{"compound": "RbSr2CdF8", "space_group": "#47", "method": "r²SCAN", "shortest F–F distance [Å]": 1.92, "minimum cadmium–fluorine bond distance d_min [Å]": 2.38, "minimum strontium–fluorine bond distance d_min [Å]": 2.44, "minimum rubidium–fluorine bond distance d_min [Å]": 2.76}